DFT results

crystal & symmetry & case & theory & remark & isotropic ⁷³Ge hyperfine constant [MHz] & ⁷³Ge axial hyperfine parameter b (defined by A∥ = a + 2b) [MHz] \\
\hline
germanium (Ge) & - & vacancy–oxygen complex (V$_\text{Ge}$–O$_\text{i}$), at the measured lattice, charge -1, spin 1/2, about Cs symmetry, nucleus: Ge with 4 Ge at 2.46 to 2.55 Å, 5.55 Å from the atom with the most spin & PBEsol on HSE06 geometries & probably depends on the cell's size; sensitive to the k-mesh; the isotropic part lacks core polarization & -26.9 & -1.79 \\
α-quartz GeO2 & P3121 & vacancy of Ge, charge -3, spin 1/2, about C1 symmetry, nucleus: Ge with 4 O at 1.73 to 1.77 Å, 1.77 Å from the atom with the most spin & PBEsol on HSE06 geometries & this charge is never the stable one; another electronic state than HSE06's; the isotropic part lacks core polarization & 26.6 & 0.39 \\
zinc-blende SiGe & F-43m & vacancy of Si, an ordered alloy, charge +1, spin 1/2, about C3v symmetry, nucleus: Ge with 4 Si at 2.40 to 2.41 Å, 4.0 Å from the atom with the most spin, mean of 3 alike & PBEsol on HSE06 geometries & sensitive to the k-mesh; the isotropic part lacks core polarization & -8.00 & -1.90 \\
gallium(III) nitride (GaN) & - & germanium atom occupying a nitrogen lattice site (GeN), charge +2, spin 3/2, about C3v symmetry, nucleus: Ge with 4 Ga at 2.39 to 2.41 Å, part of the defect and with the most spin & DD-PBE0 on HSE06 geometries & the isotropic part lacks core polarization & 19.0 & -0.15 \\
alpha-quartz SiO2 & P3221 & C on O's site next to Ge on Si's site, charge 0, spin 1, about C1 symmetry, nucleus: Ge with 3 O at 1.73 to 1.74 Å and 1 C at 1.85 Å, part of the defect, 1.85 Å from the atom with the most spin & PBEsol on HSE06 geometries & the isotropic part lacks core polarization & 12.6 & 0.83 \\
diamond cubic Si & Fd-3m & Ge on Si's site next to interstitial H, charge 0, spin 1/2, about C3v symmetry, nucleus: Ge with 1 H at 1.71 Å and 3 Si at 2.36 Å, part of the defect and with the most spin & PBEsol on HSE06 geometries & this charge is never the stable one; probably depends on the cell's size; the isotropic part lacks core polarization & -23.9 & -7.53 \\
β-Si3N4 & P63/m & Ge on Si's site next to a vacancy of Si, charge -1, spin 1/2, about C1 symmetry, nucleus: Ge with 4 N at 1.80 to 1.87 Å, part of the defect, 3.73 Å from the atom with the most spin & DD-PBE0 on HSE06 geometries & the isotropic part lacks core polarization & -0.03 & -0.05 \\
α-aluminium oxide & No. 167 & germanium–vacancy complex (GeAl–VAl), charge 0, spin 1, about C1 symmetry, nucleus: Ge with 6 O at 1.84 to 1.95 Å, part of the defect, 3.81 Å from the atom with the most spin & DD-PBE0 on HSE06 geometries & the ground state is unsure; the isotropic part lacks core polarization & 0.17 & -0.03 \\